Calculated properties

[r2SCAN meta-GGA] amorphous In-Zn oxide (In:Zn = 1:1), In atom (bonded to 5 O; 2.09 Å from the defect) at an O vacancy (charge +2; the missing O was bonded to 1 In and 2 Zn; nearest metals Zn at 2.0 Å, In at 2.1 Å, Zn at 2.4 Å, Zn at 3.4 Å and Zn at 3.4 Å) (remark: such values missed their lab check, which had only other elements; a learned potential made the glass; includes a lasting rearrangement of the glass): quadrupole coupling C_Q of ¹¹⁵In = -202 MHz, field-gradient asymmetry η = 0.68
[r2SCAN ΔSCF on r2SCAN+rVV10 geometries] pristine (-111) facet of m-HfO2, C atom (in C2F3O2; bonded to 3 F and C) of reacted CF3COOH (split into C2F3O2 (on Hf) and H (on O)), 0.76 nm⁻² coverage (remark: its lab check passed, but had no case like this; other products may be lower): core-level C 1s binding energy (from the vacuum level of the adsorbate-free surface, calibrated to one measured line) = 297.53 eV
[HISS] a Si dangling bond (backed by two N and one O) with added O near the interface of Si4O5N2 on Si(001), 4.1 Å into the amorphous Si4O5N2 from interface 1 (remark: one site in one model; shallow levels aren't counted; a lower structure may be missing; the passivant also bonds to other atoms; its rebonding leaves an atom further out short of a bond): stable charge with the Fermi level at the VBM of Si = 1 e, stable charge with the Fermi level at the CBM of Si = -1 e
[harmonic transition-state theory on optB88-vdW//rev-vdW-DF2] the reaction HCOOH* → COOH* + H* on Ir(111) precovered with 3.9 CO per nm², 1.03 nm² cell (remark: the same calculation in rev-vdW-DF2 missed its lab check on clean surfaces' barriers; any barrier to entering the layer is left out): log10 of the reaction probability per collision from the gas (300 °C, if the layer doesn't block it) = -5.3
[PBEsol ΔSCF on r2SCAN+rVV10 geometries] amorphous SiO2 with 4.1 OH groups/nm², C atom (in C11H24N3Zr; bonded to 3 H and N; C-N 1.47 Å; one of 4 alike) of reacted ZrCp(NMe2)3 (turned into C11H24N3Zr (with H from the slab, on O)), 0.69 nm⁻² coverage (remark: not checked against measurements; one small patch, and a learned potential made the glass; the surface is metastable, as it has a lower form; other products may be lower): core-level C 1s binding-energy shift (relative to C bonded to 3 H and N in gaseous ZrCp(NMe2)3) = -0.13 eV
[HSE06 hybrid DFT] rhombohedral BaTiO3, point defect Zn_{Ti}, using elemental reference phases for the atomic chemical potentials (remark: a hybrid suits this metal reservoir poorly; not checked against measurements): formation energy with Fermi level in mid gap = 6.49 eV, most stable charge with Fermi level in mid gap = -2 e, formation energy with Fermi level at valence band top (charge +2) = 7.96 eV, formation energy with Fermi level at valence band top (charge +1) = 8.22 eV, formation energy with Fermi level at valence band top (charge 0) = 8.73 eV, formation energy with Fermi level at valence band top (charge -2) = 10.65 eV
[DFT (PBEsol)] a single V adatom on bare MgO(100) (remark: the same calculation in r2SCAN+rVV10 missed its lab check on metal adatoms; functionals disagree on its spin): adsorption energy from the free atom (negative if bound) = -1.403 eV
[r2SCAN with a full core hole] amorphous InGaZnO4 of low density (5.24 g/cm³), O atom (neighbours In at 1.97 Å (which has 4 O), Zn at 2.01 Å (4 O), In at 2.07 Å (5 O)), defect-free, quenched sample 7, 1 eV broadening, energy scale calibrated to ZnO's measured peak (remark: such values missed their lab check; a learned potential made the glass): onset of the O K-edge absorption (where the cross-section reaches 0.25 Mb) = 530.78 eV, centroid of the O K-edge absorption (over 528 to 548 eV) = 538.64 eV, peak energy of the O K-edge absorption (1st of 3 peaks) = 532.4 eV, peak energy of the O K-edge absorption (2nd of 3 peaks) = 538.1 eV, peak energy of the O K-edge absorption (3rd of 3 peaks) = 547.1 eV
[r2SCAN+rVV10 on r2SCAN geometries] TaN in P-6m2, (10-10) cleavage through a layer of substitutional Cl on N sites, WC structure type, 2.95 Cl/nm² = 1 per 4 primitive 2D cells, no net cell charge, interplanar spacing at the cut 1.70 Å, terminations N and Ta on the two faces (remark: not checked against measurements; r2SCAN probably overstates the clean faces' magnetism; the clean faces are a reconstruction, which may need heat to form): change in the relaxed work of separation per Cl atom (its segregation energy from the crystal to the new surface, negative if it embrittles) = -5.71 eV, relative change in the relaxed work of separation (from the pure crystal's) = -54.7 %, relaxed work of separation (both faces together) = 2.24 J/m²
[a mean-field microkinetic model on RPBE//rev-vdW-DF2 (worse than guessing on published processes)] Ni deposited on Ni(111) by thermal ALD, precursor Ni(dmap)2, first co-reactant O3, second co-reactant H2, doses: 10 Pa for 2 s then 100 Pa for 10 s then 100 Pa for 10 s, with 5 s purges, dmap: 1-dimethylamino-2-propoxide (remark: this model missed its lab check; the model has no sink for the precursor's carbon, so any that stays limits growth; no growth of Ni; that may be false, as this functional puts deposition too far uphill): net Ni growth per cycle (100 °C) = 0.00 atoms/nm², net Ni growth per cycle (200 °C) = 0.00 atoms/nm², net Ni growth per cycle (300 °C) = 0.00 atoms/nm², net Ni growth per cycle (400 °C) = 0.00 atoms/nm²
[PBEsol ΔSCF on r2SCAN+rVV10 geometries] clean RuAl(110), surface Ru atom (bonded to 6 Al and 4 Ru, and to C of the adsorbate; 0.1 Å above the adsorbate-free surface's top heavy atom; one of 4 alike) beside intact adsorbed MgCp2, 1.00 nm⁻² coverage (remark: its lab check passed, but had no case like this; partly dissociated, with a bond stretched by over 18%; at best metastable, as a reacted form is lower): core-level Ru 3d5/2 binding-energy shift (relative to the substrate's own line) = -0.03 eV
[HSE06-D3(BJ)//r2SCAN+rVV10] hydroxylated (-111) surface of monoclinic ZrO2, bearing 4.5 bridging OH groups per square nanometre, reaction O-Zr(C5H5)(NMe2)2* → O-ZrH(C5H5)(NMe2)* + MeN=CH2 (β-hydride elimination; following O-H* + ZrCp(NMe2)3 → O-Zr(C5H5)(NMe2)2* + HNMe2; the grafted Zr is bonded to two O of the surface), 1.33 nm² supercell (remark: not checked against measurements): reaction energy (to the separated products) = 1.79 eV, reaction energy (to the adsorbed products, before desorption) = 0.90 eV, desorption energy of the gaseous product = 0.89 eV